Computed values

a film of GeS(100) [Pnma] on PtS2(0001) [P-3m1] was studied in r2SCAN+rVV10 with HSE06 band edges, where its VBM of GeS relative to PtS2 equals 0.48 eV and its CBM of GeS relative to PtS2 equals 0.97 eV.

Within r2SCAN+rVV10 with HSE06 band edges, I41/a SrZnF4(001) on P42/nmc ZrO2(100) is found to have a VBM of SrZnF4 relative to ZrO2 of -2.85 eV and a CBM of SrZnF4 relative to ZrO2 of -0.89 eV.

Within r2SCAN+rVV10 with HSE06 band edges, P21 HfZrO4(001) [ferroelectric hafnia (100)] on Pnma Ca2Si(001) is found to have a VBM of HfZrO4 relative to Ca2Si of -4.80 eV and a CBM of HfZrO4 relative to Ca2Si of 0.24 eV.

a film of SrTiO3(110) [Pm-3m] on Sr3P4(010) [Fdd2] was studied in r2SCAN+rVV10 with HSE06 band edges, where its VBM of SrTiO3 relative to Sr3P4 equals -2.77 eV and its CBM of SrTiO3 relative to Sr3P4 equals -0.93 eV.